DFT results

Within PBE0@PBE, zhangpeishanite (BaFCl) is found to have a calculated energy gap of 7.7 eV. Within HSE06@PBE, the hafnium zirconium oxide HfZr<sub>3</sub>O<sub>8</sub> (#38) is found to have a calculated direct band gap of 6.252 eV. Within GFN1-xTB (tight binding), Si3GeSn2 (Imm2) (+0.5% biaxial strain in the (001) plane) is found to have a ΔE vs. the undeformed cell of 0.333 meV atom⁻¹ and a mean in-plane stress (negative in compression) of 0.414 GPa. Within PET-OMat-S (machine-learned potential), InB<sub>2</sub>N<sub>3</sub> (#156) is found to have a volume per atom of 9 Å^3/atom.